compound  case  functional  remark  result
MoO₂F₂(ads) → MoO₂F(ads) + F(ads) on Mo(110) at a Zn precoverage of 14.3 nm⁻²  1.12 nm² cell  harmonic transition-state theory on r2SCAN+rVV10//rev-vdW-DF2  the same calculation in rev-vdW-DF2 missed its lab check on clean surfaces' barriers; may be too fast, as any rise to the separated fragments isn't counted  log10 of the forward rate constant in s⁻¹ at 200 °C 7.4; log10 of the forward rate constant in s⁻¹ at 300 °C 8.5; log10 of the forward rate constant in s⁻¹ at 400 °C 9.3; log₁₀ of the surface reaction probability per collision from the gas phase at 300 °C 0.0
HCHO* → HCO* + H* on Rh(111) already carrying 3.0 × 10¹⁴ PF₃/cm²  1.01 nm² cell  harmonic transition-state theory on optB88-vdW//rev-vdW-DF2  the same calculation in rev-vdW-DF2 missed its lab check on clean surfaces' barriers  log10 of the forward rate constant in s⁻¹ at 200 °C 11.8; log10 of the forward rate constant in s⁻¹ at 300 °C 12.1; log10 of the forward rate constant in s⁻¹ at 400 °C 12.3; log10 of the reverse rate coefficient in s⁻¹ per surface site at 300 °C, for unit coverages of the reacting species 7.2
reaction Ru(CH3)Cp(CO)2* → RuCp(CO)2* + CH3* on Ru(0001) precovered with 10.1 H per nm²  1.59 nm² cell  harmonic transition-state theory on RPBE//rev-vdW-DF2  the search may have missed a lower arrangement of the layer; may be too fast, as any rise to the separated fragments isn't counted  log10 of the forward rate constant in s⁻¹ at 200 °C 8.4; log10 of the forward rate constant in s⁻¹ at 300 °C 9.2; log10 of the forward rate constant in s⁻¹ at 400 °C 9.8; log10 of the reactive sticking coefficient at 300 °C, neglecting site blocking by the layer -10.2
reaction Ru(CO)4* → Ru(CO)3* + CO* on Ru/Si-terminated CsCl-type RuSi(110) precovered with 10.3 H per nm²  0.97 nm² cell  harmonic transition-state theory on RPBE//rev-vdW-DF2  the layer rearranges into a higher form than its reference, and a lower one may exist; it may split as it lands; only an estimate, as no saddle converged; may be too fast, as any rise to the separated fragments isn't counted  log10 of the forward rate constant in s⁻¹ at 200 °C 11.4; log10 of the forward rate constant in s⁻¹ at 300 °C 11.6; log10 of the forward rate constant in s⁻¹ at 400 °C 11.7
reaction Ti(N(CH3)2)2Cl2* → Ti(CH3NCH2)(N(CH3)2)Cl2* + H* on Si-terminated C54-TiSi2(111) precovered with 13.9 H per nm²  1.36 nm² cell  harmonic transition-state theory on RPBE//rev-vdW-DF2  the surface itself rearranges; may include a further rebuilding of the surface; may be too fast, as any rise to the separated fragments isn't counted; the reactant is unbound in this method, so this means little  log10 of the forward rate constant in s⁻¹ at 200 °C -2.6; log10 of the forward rate constant in s⁻¹ at 300 °C 0.1; log10 of the forward rate constant in s⁻¹ at 400 °C 2.0
SiHF* → SiH* + F* on Co/Si-terminated CoSi₂(110)  -  harmonic transition-state theory on rev-vdW-DF2  this method missed its lab check on barriers  log10 of the forward rate constant in s⁻¹ at 200 °C 5.7; log10 of the forward rate constant in s⁻¹ at 300 °C 6.8; log10 of the forward rate constant in s⁻¹ at 400 °C 7.7; log10 of the reverse rate coefficient in s⁻¹ per surface site at 300 °C, for unit coverages of the reacting species 4.9
elementary step AlCl₃* → AlCl₂* + Cl* on the Al/Cu-terminated θ-CuAl₂(101) surface  -  harmonic transition-state theory on optB88-vdW//rev-vdW-DF2  the same calculation in rev-vdW-DF2 missed its lab check on barriers  log10 of the forward rate constant in s⁻¹ at 200 °C 12.1; log10 of the forward rate constant in s⁻¹ at 300 °C 12.3; log10 of the forward rate constant in s⁻¹ at 400 °C 12.3; log10 of the reverse rate coefficient in s⁻¹ per surface site at 300 °C, for unit coverages of the reacting species 12.6; log₁₀ of the surface reaction probability per collision from the gas phase at 300 °C 0.0
reaction Al(CH₃)₂Cl* → Al(CH₃)Cl* + CH₃* on Al-terminated RuAl(100) precovered with 1.9 PF₃ per nm²  1.07 nm² cell  harmonic transition-state theory on RPBE//rev-vdW-DF2  an adsorbed state may be short-lived; the surface itself rearranges; may be too fast, as any rise to the separated fragments isn't counted  log10 of the forward rate constant in s⁻¹ at 200 °C 6.6; log10 of the forward rate constant in s⁻¹ at 300 °C 7.8; log10 of the forward rate constant in s⁻¹ at 400 °C 8.7
surface reaction Si₂H₆* → SiH₃SiH₂* + H* on the (111) face of NiSi with mixed Ni–Si termination and 1.9 preadsorbed OCH(CH3)CH2N(CH3)2 per nm²  1.54 nm² cell, dmap: 1-dimethylamino-2-propoxide  harmonic transition-state theory on rev-vdW-DF2  this method missed its lab check on clean surfaces' barriers; an adsorbed state may be short-lived; the layer has a lower arrangement that the search missed; the surface itself rearranges  log10 of the forward rate constant in s⁻¹ at 200 °C 12.8; log10 of the forward rate constant in s⁻¹ at 300 °C 12.8; log10 of the forward rate constant in s⁻¹ at 400 °C 12.9
the reaction AlH2(N(CH3)3)* → AlH2* + N(CH3)3* on Al-terminated Ni2Al3(10-11)  -  harmonic transition-state theory on r2SCAN+rVV10//rev-vdW-DF2  the same calculation in rev-vdW-DF2 missed its lab check on barriers; only an estimate, as no saddle converged  log10 of the forward rate constant in s⁻¹ at 200 °C 5.2; log10 of the forward rate constant in s⁻¹ at 300 °C 6.8; log10 of the forward rate constant in s⁻¹ at 400 °C 7.9; log10 of the reverse rate coefficient in s⁻¹ per surface site at 300 °C, for unit coverages of the reacting species 6.6
dissociation of adsorbed SiH₂I₂ into adsorbed SiHI₂ and H on Cl-covered, Si-terminated tetragonal MoSi₂(112) (8.1 Cl nm⁻²)  1.24 nm² cell  harmonic transition-state theory on rev-vdW-DF2  this method missed its lab check on clean surfaces' barriers; the surface itself rearranges; the layer has a lower arrangement that the search missed; the layer rearranges into a higher form than its reference, and a lower one may exist; may include a further rebuilding of the surface  log10 of the forward rate constant in s⁻¹ at 200 °C -10.2; log10 of the forward rate constant in s⁻¹ at 300 °C -6.3; log10 of the forward rate constant in s⁻¹ at 400 °C -3.6
SiH(CH₃)₂(a) → Si(CH₃)₂(a) + H(a) on the Pt(111) facet  -  harmonic transition-state theory on rev-vdW-DF2  this method missed its lab check on barriers; no saddle was found on the path  log10 of the forward rate constant in s⁻¹ at 200 °C 12.9; log10 of the forward rate constant in s⁻¹ at 300 °C 13.0; log10 of the forward rate constant in s⁻¹ at 400 °C 13.1; log10 of the reverse rate coefficient in s⁻¹ per surface site at 300 °C, for unit coverages of the reacting species 2.7
*AlHF → *AlF + *H on NiAl(100) (Al-terminated)  -  harmonic transition-state theory on RPBE//rev-vdW-DF2  -  log10 of the forward rate constant in s⁻¹ at 200 °C 9.8; log10 of the forward rate constant in s⁻¹ at 300 °C 10.4; log10 of the forward rate constant in s⁻¹ at 400 °C 10.8; log10 of the reverse rate coefficient in s⁻¹ per surface site at 300 °C, for unit coverages of the reacting species 7.2
reaction AlH3(N(CH3)3)* → AlH2(N(CH3)3)* + H* on Al/Ir-terminated IrAl(110) precovered with 2.9 CH2CHCH2 per nm²  1.02 nm² cell  harmonic transition-state theory on rev-vdW-DF2  this method missed its lab check on clean surfaces' barriers; a bond is so stretched that an adsorbate may be little more than its pieces; only an estimate, as no saddle converged; may be too fast, as any rise to the separated fragments isn't counted  log10 of the forward rate constant in s⁻¹ at 200 °C 8.5; log10 of the forward rate constant in s⁻¹ at 300 °C 9.3; log10 of the forward rate constant in s⁻¹ at 400 °C 9.8
reaction IrCp(CO)2* + O* → Ir(cyclo[CCHCHCHCH])(CO)2* + OH* on Ir(111) precovered with 7.4 O per nm²  1.61 nm² cell  harmonic transition-state theory on optB88-vdW//rev-vdW-DF2  the same calculation in rev-vdW-DF2 missed its lab check on clean surfaces' barriers; may be too fast, as any rise to the separated fragments isn't counted  base-10 logarithm of the per-site forward rate constant in s⁻¹ at 200 °C and unit coverages -5.4; base-10 logarithm of the per-site forward rate constant in s⁻¹ at 300 °C and unit coverages -2.2; base-10 logarithm of the per-site forward rate constant in s⁻¹ at 400 °C and unit coverages 0.0
reaction Zr(CH3NCH2)(N(CH3)2)3* → Zr(N(CH3)2)3* + CH3NCH2* on Al-terminated D023-ZrAl3(110)  -  harmonic transition-state theory on rev-vdW-DF2  this method missed its lab check on barriers  log10 of the forward rate constant in s⁻¹ at 200 °C 3.2; log10 of the forward rate constant in s⁻¹ at 300 °C 4.8; log10 of the forward rate constant in s⁻¹ at 400 °C 5.9; log10 of the reverse rate coefficient in s⁻¹ per surface site at 300 °C, for unit coverages of the reacting species 5.2
the reaction Hf(NH2)Cl2* → Hf(HCl)(NH)Cl* on Hf/N-terminated HfN(100)  -  harmonic transition-state theory on RPBE//rev-vdW-DF2  the path's real top is probably higher; only an estimate, as no saddle converged  log10 of the forward rate constant in s⁻¹ at 200 °C -4.7; log10 of the forward rate constant in s⁻¹ at 300 °C -1.3; log10 of the forward rate constant in s⁻¹ at 400 °C 1.1; decadic logarithm of the backward rate coefficient in s⁻¹ at 300 °C 12.9
I loss from TiI₄* to give TiI₃* and I* on the Al-terminated (110) facet of Al₃Ti already carrying 17.1 Al adatoms per nm²  1.4 nm² cell  harmonic transition-state theory on RPBE//rev-vdW-DF2  an adsorbed state may be short-lived; it may split as it lands; the saddle has no imaginary mode on a rigid slab; may be too fast, as any rise to the separated fragments isn't counted  log10 of the forward rate constant in s⁻¹ at 200 °C 12.1; log10 of the forward rate constant in s⁻¹ at 300 °C 12.1; log10 of the forward rate constant in s⁻¹ at 400 °C 12.1
reaction SiCl₄* → SiCl₃* + Cl* on Si-terminated Mo₃Si(110) precovered with 7.4 Cl per nm²  1.35 nm² cell  harmonic transition-state theory on rev-vdW-DF2  this method missed its lab check on clean surfaces' barriers; the layer rearranges into a higher form than its reference, and a lower one may exist; may be too fast, as any rise to the separated fragments isn't counted  log10 of the forward rate constant in s⁻¹ at 200 °C -6.5; log10 of the forward rate constant in s⁻¹ at 300 °C -3.4; log10 of the forward rate constant in s⁻¹ at 400 °C -1.1; log10 of the reactive sticking coefficient at 300 °C, neglecting site blocking by the layer -16.5
surface reaction SiH₂Cl₂(ads) → SiH₂Cl(ads) + Cl(ads) on Co/Si-terminated CoSi(100) initially covered with CH₂CHCH₂ at 3.4 per nm²  1.17 nm² cell  harmonic transition-state theory on RPBE//rev-vdW-DF2  the layer rearranges into a higher form than its reference, and a lower one may exist; an adsorbed state may be short-lived; it may split as it lands; the saddle has no imaginary mode on a rigid slab; the reactant is unbound in this method, so this means little  log10 of the forward rate constant in s⁻¹ at 200 °C 8.8; log10 of the forward rate constant in s⁻¹ at 300 °C 9.5; log10 of the forward rate constant in s⁻¹ at 400 °C 9.9
the reaction AlI* → Al* + I* on Al-terminated Al3Ta(110) precovered with 17.2 Al per nm²  1.4 nm² cell  harmonic transition-state theory on optB88-vdW//rev-vdW-DF2  the same calculation in rev-vdW-DF2 missed its lab check on clean surfaces' barriers; the surface itself rearranges  log10 of the forward rate constant in s⁻¹ at 200 °C 9.3; log10 of the forward rate constant in s⁻¹ at 300 °C 9.9; log10 of the forward rate constant in s⁻¹ at 400 °C 10.3; log10 of the reverse rate coefficient in s⁻¹ per surface site at 300 °C, for unit coverages of the reacting species 10.6; log₁₀ of the surface reaction probability per collision from the gas phase at 300 °C 0.0